DFT results

With DFT-PBEsol, we obtain for Bi2S3 in #167 (-0.8% [0001] uniaxial strain) a lowest zone-center optical phonon frequency (negative if imaginary) of 45.81 cm^-1.
With DFT-r2SCAN, we obtain for C15 NbCo2 in Fd-3m (+3% biaxial strain in the (001) plane) a density of states within about 0.2 eV of the Fermi energy of 1.567 states/eV per atom, a total energy per atom referenced to zero strain of 27.32 meV/atom and an average of the two in-plane principal stresses (tension taken as positive) of 11.06 GPa.
Calculations on CdNbPt2 in #123 with DFT-r2SCAN (remark: without LO-TO splitting) yield a top zone-centre optical mode of 226 cm^-1.
Calculations on Ti3Cu in #71 with DFT-r2SCAN yield a lowest zone-center optical phonon frequency (negative if imaginary) of 108.3 cm^-1.
With DFT-PBEsol, we obtain for LaPdIn2Si in Imm2 (remark: without LO-TO splitting) a top zone-centre optical mode of 327 cm^-1.
With PBEsol+U, we obtain for MgZn3Te4 in #6 a volume per atom of 29.0 Å^3/atom.
With MACE-MPA-0 (machine-learned potential), we obtain for Na2ZnSiSe2S2 in #5 an enthalpy of formation of -0.88 eV/atom.
With PET-OMAD-S (machine-learned potential), we obtain for GaBNP in Pmc21 a K0 of 162 GPa.
Calculations on LiInSSe in #24 (+1.5% [100] uniaxial strain) with DFT-PBEsol (remark: without LO-TO splitting) yield a top zone-centre optical mode of 359 cm^-1.
Calculations on Sc4ZrCu in P4/mmm with DFT (LDA) yield an enthalpy of formation of -0.07 eV/atom.
Calculations on MgZrCu4 in #216 with DFT-HSE06 yield a lowest zone-center optical phonon frequency (negative if imaginary) of 106.5 cm^-1.
Calculations on SrIrZn in P-6m2 with PET-OMat-S (machine-learned potential) yield a K0 of 65 GPa.
Calculations on Ga2Al2N3Sb in #35 with PBEsol+SOC yield a density of states within about 0.2 eV of the Fermi energy of 0.306 states/eV per atom.
Calculations on SnC in #44 with DFT (LDA) yield a density of states within about 0.2 eV of the Fermi energy of 0.169 states/eV per atom.
With r2SCANh, we obtain for Sc4InN5 in Immm a computed band gap of 1.62 eV.
With DFT (LDA), we obtain for LaFeO3 in #74 a magnetization M of 0.63 μB per atom. In the lab, LaFeO3 (orthorhombic perovskite, Pnma) shows a saturation moment per atom of 0.0088 μB (single crystal, in a saturating field, weak ferromagnetic moment of canted antiferromagnet).
With DFT-r2SCAN, we obtain for TiMo2TaSi4 in #25 a volume per atom of 14.8 Å^3/atom.
With DFT-r2SCAN, we obtain for CaCu2As2 in #164 (at the lattice parameters of CaMn2As2) a mean NN distance of 2.615 angstrom and a Cu-site bond length averaged over the 4 nearest neighbours of 2.517 angstrom.
Calculations on Ti2TaMoNb2C6 in #5 with r2SCAN+rVV10+SOC yield a density of states within about 0.4 eV of the Fermi energy of 0.324 states/eV per atom.
Calculations on TaNb2N3 in #123 with optB86b-vdW (remark: without LO-TO splitting) yield a top zone-centre optical mode of 558 cm^-1.
With DFT-r2SCAN, we obtain for GaAl2P2As in Imm2 a volume per atom of 21.2 Å^3/atom.
Calculations on Na2HgBr3Cl in #38 with DFT-r2SCAN yield an electron effective mass m* of 0.47 m0.
Calculations on Ti5CuAl4 in P4/mmm with DFT-PBEsol (remark: without LO-TO splitting) yield a top zone-centre optical mode of 318 cm^-1.
Calculations on HgGa2SeTe3 in #1 with DFT-PBEsol yield a K0 of 32 GPa.
With DFT-PBEsol, we obtain for GaO in Immm (+4.5% biaxial strain in the (001) plane, other dimensions held) a mean NN distance of 1.972 angstrom, a shortest O–X distance (X in the first shell) of 1.972 angstrom and a distance from O to its farthest first-shell neighbor of 2.183 angstrom.
With PET-MAD-S 1.6 (machine-learned potential), we obtain for Pb2CdS2Se in #156 an enthalpy of formation of -0.69 eV/atom.
Calculations on post-perovskite MgGeO3 (ε_biax = -1% in the (010) plane) with DFT-r2SCAN yield a distance from Ge to its farthest first-shell neighbor of 1.902 angstrom and a strain along the (010) plane normal of 0.426 %.
Calculations on Zn4Si3GeN8 in #1 (at 3 GPa) with DFT-PBEsol yield an ε(0) of 9.7.
Calculations on LiSrP in #187 (ε_biax = +1.2% in the (11-20) plane) with DFT-PBEsol (remark: without LO-TO splitting) yield a top zone-centre optical mode of 431 cm^-1.
With PET-OMAD-S (machine-learned potential), we obtain for Sc2TiN in Immm a volume per atom of 16.4 Å^3/atom.
With SevenNet-l3i5+D3(BJ) (machine-learned potential), we obtain for Sb2Se2Te in R3m a lowest zone-center optical phonon frequency (negative if imaginary) of 42.51 cm^-1.
With DFT-r2SCAN, we obtain for K2Na2SiCN4 in #8 an ε∞ (isotropic average) of 3.000 and a mean long-wavelength refractive index of 1.732.